HfWO5 (C2), neutral vacancy on the O sublattice (next to 2 W), 28-atom cell
functional: r2SCAN
average nearest-neighbor outward relaxation at the defect site: 0.288 Å
largest displacement of a host atom: 0.328 Å

ordered KSn0.75Si2.25P3 (Pm)
functional: PET-OMAD-S (machine-learned potential)
transverse sound velocity v_t of the polycrystalline aggregate: 2.333 km s⁻¹
elastic-constant Debye temperature T_D: 267.1 K

MgO (Fm-3m)
functional: HSE06@PBE
theoretical maximum gap around the Fermi energy: 6.632 eV
theoretical HOMO-LUMO energy gap ΔE_HL: 6.632 eV
experimental value: band gap = 7.7 eV (rock salt)

FeIr2Ni4Ge (Pmmm), Cu atom occupying a Ni lattice site, under -0.5% of biaxial strain in the (100) plane (on the ordered crystal's own axes), 25% Cu
functional: r²SCAN+rVV10
density of states N(E) averaged over approximately E_F ± 0.4 eV: 0.596 states/eV per atom
near-E_F spin polarization: -30.34 %
net magnetic moment of the simulation cell (spin only): 5.761 μB
largest atomic spin magnetic moment: 3.228 μB

ordered Mg0.25Zn0.75S0.5Se0.5 (P3m1)
functional: HSE06@PBE
theoretical direct band gap: 2.623 eV

ordered WS1.5Se0.5 (P3m1), neutral vacancy on the W sublattice (next to 6 S), 24-atom cell, from the pure elements
functional: PET-OMat-S+D3(BJ) (machine-learned potential)
defect formation enthalpy ΔH_f: 6.19 eV

Hf2TiC3 (P-3m1), (10-10)-oriented surface, 8.4 Å film
functional: r2SCAN
density of states N(E) averaged over approximately E_F ± 0.2 eV: 0.494 states/eV per atom

scheelite-type HfGeO4, neutral vacancy on the O sublattice, 24-atom cell
functional: PBE
largest displacement of a host atom: 0.320 Å

In3GaSe2S2 (P3m1), under -3% of biaxial strain in the (0001) plane
functional: PBE+D3(BJ)
lattice parameter a: 3.768 Å
unit-cell edge length c: 16.66 Å

Co2Sb (P4/nmm)
functional: PET-OMat-S (machine-learned potential)
volume: 14.6 A^3/atom

TiMoS2Se2 (P3m1), neutral Ti-on-Mo antisite, 24-atom cell
functional: PBE+D3(BJ)
average nearest-neighbor outward relaxation at the defect site: -0.004 Å
largest displacement of a host atom: 0.020 Å

TiCoNiSi6 (I4mm)
functional: LDA
enthalpy of formation: -0.50 eV per atom

PtNiSi2 (Pmc21)
functional: PBE
theoretical band gap: 0.00 eV

TiAl4 (C2/m), (1 0 0)-oriented surface, 3.6 Å film
functional: LDA
E_vac − E_F: 4.58 eV

scheelite LaNbO4, (0 0 1)-oriented surface, 8.8 Å film
functional: PBE
E_vac − E_CBM: 3.01 eV

Ba2TiSnO6 (P4/mmm)
functional: PBE
enthalpy of formation: -2.63 eV per atom